First-principles data

PtTeICl in P2_1/m by r2SCAN+rVV10 -> occupation n_5d per Pt atom 8.8, Pt 5d-band center vs. VBM (occupied states) -3.78 eV, occupation n_5s per Te atom 1.9, Te 5s-band center vs. VBM (occupied states) -11.66 eV, occupation n_5p per Te atom 3.6, Te 5p-band center vs. VBM (occupied states) -4.18 eV
V3O2Te4 in C2/m by r2SCAN+rVV10 -> occupation n_3d per V atom 3.5, normalized first moment of the occupied V 3d projected density of states about EF -2.16 eV, occupation n_2p per O atom 4.8, normalized first moment of the occupied O 2p projected density of states about EF -5.50 eV, occupation n_5s per Te atom 1.9, normalized first moment of the occupied Te 5s projected density of states about EF -11.09 eV
UCo4B in P6/mmm by r²SCAN -> occupation n_2p per B atom 2.6, normalized first moment of the occupied B 2p projected density of states about EF -4.39 eV
La2Pd4GeAs3 in P-4m2 by r²SCAN -> occupation n_4s per Ge atom 1.5, normalized first moment of the occupied Ge 4s projected density of states about EF -8.50 eV, occupation n_4p per Ge atom 2.7, normalized first moment of the occupied Ge 4p projected density of states about EF -3.35 eV, occupation n_4s per As atom 1.6, normalized first moment of the occupied As 4s projected density of states about EF -11.53 eV